monoclinic NbSe$_3$TeZr in Pm, monoclinic, -1.5% biaxial strain parallel to (001) by r2SCAN+rVV10 → cell volume per atom 24 Å³/atom